BiCuFe (P4/nmm), under uniaxial strain of -0.8% in the [001] direction | HISS | near-Fermi-level density of states (DOS, window half-width ≈ 0.2 eV): 0.214 states/eV per atom | degree of spin polarisation around EF: 15.47 % | largest atomic spin magnetic moment: 3.046 μ_B
ZrMoSi2C4 (P3m1) | r2SCAN | near-Fermi-level density of states (DOS, window half-width ≈ 0.2 eV): 0.252 states/eV per atom
MoRu2Ti (P4/mmm), +1.6% isotropic strain within the (100) plane | r2SCAN | volume: 14.8 Å^3/atom
Pd7Ta (I4/mmm) | PBEsol+SOC | near-Fermi-level density of states (DOS, window half-width ≈ 0.2 eV): 0.489 states/eV per atom
Ir4MoSi2W (P4/mmm) | TM | near-Fermi-level density of states (DOS, window half-width ≈ 0.2 eV): 0.395 states/eV per atom
CaO3Sn (R-3) | PBEsol (remark: doubtful) | orientationally averaged effective hole mass (harmonic average): 2.167 m_0
CaHf3O9Pb2 (Cmmm), at p = 1.5 GPa | HSE06 (remark: doubtful: the k-points may have missed a band edge, or a crossing of bands) | calculated E_gap: 4.27 eV
AuClS2 (C2221), under uniaxial strain of -0.5% in the [100] direction | r²SCAN+D3(BJ) | conduction-band effective mass: 0.87 m_0
Ag3SO4F (P-43m), -2.4% biaxial strain in the (001) plane | HLE17 | orientationally averaged effective hole mass (harmonic average): 1.534 m_0
Ti2HfMoC4 (C2/m), -0.75% biaxial strain in the (001) plane | PBEsol | near-Fermi-level density of states (DOS, window half-width ≈ 0.2 eV): 0.326 states/eV per atom | E_strained − E_unstrained: 2.402 meV per atom | mean in-plane stress σ∥ (positive = tensile): -4.892 GPa
In2Ni2Pd (P3m1) | r2SCAN | elastic modulus C33: 236.1 GPa | elastic modulus C44: 35.01 GPa | Poisson's ratio νH in the Hill approximation: 0.354 | aggregate compressional wave velocity VP: 4.396 km/s | aggregate shear-wave velocity VS: 2.089 km/s | elastic-constant Debye temperature TD: 275.5 K
ordered PbSe0.5Te0.5 (Imma) | GAM | volume: 35.6 Å^3/atom